Calculated properties

compound  symmetry  functional  result
LuLaCs2S4  #164  r2SCAN+rVV10  mean Bader basin volume (Cs) 35.7 Å³; mean Bader basin volume (La) 20.8 Å³; mean Bader basin volume (Lu) 14.7 Å³; mean Bader basin volume (S) 32.7 Å³
BiGaNi2Ti2  #122  r2SCAN  mean Bader basin volume (Ti) 11.2 Å³; mean Bader basin volume (Ni) 16.8 Å³; mean Bader basin volume (Ga) 17.9 Å³; mean Bader basin volume (Bi) 26.2 Å³
GaYSi  #74  r2SCAN  mean Bader basin volume (Y) 16.2 Å³; mean Bader basin volume (Ga) 21.0 Å³; mean Bader basin volume (Si) 21.9 Å³
Cu2Ga3  C2/c  r2SCAN  mean Bader basin volume (Cu) 13.4 Å³; mean Bader basin volume (Ga) 15.9 Å³
Ga2CoNb6  #189  r2SCAN  mean Bader basin volume (Nb) 16.4 Å³; mean Bader basin volume (Co) 15.8 Å³; mean Bader basin volume (Ga) 17.9 Å³
Zr6IrSe2  P-62m  r2SCAN  mean Bader basin volume (Zr) 17.3 Å³; mean Bader basin volume (Ir) 27.2 Å³; mean Bader basin volume (Se) 24.6 Å³
Ni3Pt2Cu3  Pmmm  r2SCAN  mean Bader basin volume (Ni) 10.6 Å³; mean Bader basin volume (Pt) 17.2 Å³; mean Bader basin volume (Cu) 10.4 Å³
WCaF5  #14  r2SCAN+U  mean Bader basin volume (Ca) 11.9 Å³; mean Bader basin volume (W) 14.9 Å³; mean Bader basin volume (F) 16.1 Å³